Simulation summary

- Hf2Zr2Se3S5, sheet: GGA-PBEsol computed band gap 0.71 eV